DFT results

two hcp ruthenium(10-10) electrodes joined by 6.9 carbon atoms per square nanometre, written bottom/top, parallel close-packed rows by DFT-r2SCAN (remark: an idealized interface) => Bader charge of interlayer C, averaged over atoms -0.83 e, nearest-neighbor C-Ru distance (shortest) 2.02 Å